Q: What does GGA-PBEsol give for NaBeAs (P-6m2)?
A: The electron effective mass is 0.38 electron masses.

Q: What does r²SCAN give for Ba2GaTaO6 (P4/mmm) (remark: doubtful)?
A: The electron effective mass is 0.45 electron masses.

Q: What does r²SCAN give for CdHgZn4S4Se2 (Cm)?
A: The electron effective mass is 0.14 electron masses.

Q: What does r²SCAN give for Mg2SrO3 (P-3m1)?
A: The electron effective mass is 0.72 electron masses.

Task: estimate the HISS result for SbScO3 (R3m).
Answer: electron effective mass 0.57 electron masses

Task: estimate the GGA-PBEsol result for Na2HgCl2Br2 (C2).
Answer: electron effective mass 0.39 electron masses

Q: What does GGA-PBEsol give for TiSiO4 (I-4) (remark: doubtful)?
A: The electron effective mass is 3.62 electron masses.

Q: What does r²SCAN give for HfSiC2 (R3m) (remark: doubtful)?
A: The electron effective mass is 0.64 electron masses.

Q: What does r²SCAN give for Cd2HgSTe2 (Imm2)?
A: The electron effective mass is 0.06 electron masses.

Q: What does r²SCAN+SOC give for Zr2Co2BiSb (P-4m2) ((1,1) superlattice) (remark: doubtful)?
A: The electron effective mass is 1.62 electron masses.

Task: estimate the DFT-LDA result for Ca4Zn3HgAs4 (P1).
Answer: electron effective mass 0.31 electron masses

Q: What does r²SCAN give for ordered Mg0.2Cd0.8S (R3m)?
A: The electron effective mass is 0.18 electron masses.